compound, space group, case, method, γ_surf [J/m^2]
Fr2SiO3, C2/m, (11-1) surface, PBEsol, 0.1
Au2 Bi3 (10-10), P63/mmc, -, r²SCAN+rVV10, 0.6